Crystal	Space group	Method	Density of states within about 0.2 eV of the Fermi level [states/eV per atom]
Ga2P2Se3Te3	P2/m, No. 10	r²SCAN+D3(BJ)	0.260